Calculations on Rb2Cr2O7 (space group C2/c) with DD-r2SCANH with spin-orbit coupling yield a calculated band gap of 6.21 eV.
Calculations on the Ca-Mg-Cu compound CaMgCu (space group Pnma) with r2SCAN+rVV10 yield a width of the hyperbolic range of photon energy of 0.00 eV, a chroma C* of 5, a lightness L* of 91, a redness a* of -2, a yellowness b* of 5 and a least plasma energy over polarisations of 4.25 eV.
With r2SCAN+rVV10, we obtain for potassium calcium phosphide (KCaP) (space group P63/mmc) a net moment of 0.00 μB per atom.
With HSE06, we obtain for GaLiGeO4 (space group Imma) a net moment of 0.00 μB per atom.
With r2SCAN+D4, we obtain for zirconium monochloride (space group R-3m) a density of 4.57 g/cm³, an energy above competing phases of -60 meV/atom and a states at Fermi level of 0.22 per eV per atom.
Calculations on matlockite (PbClF) (space group P4/nmm) with DD-RSH-CAM with spin-orbit coupling yield a calculated excess of the least direct gap over the band gap by DD-RSH-CAM of 0.12 eV.
Calculations on tantalum diantimonide (space group C2/m) with PBE yield an energy of formation of -0.14 eV per atom.
Calculations on AgBiO3 (space group R-3) with r2SCAN yield an energy of formation of -0.66 eV per atom.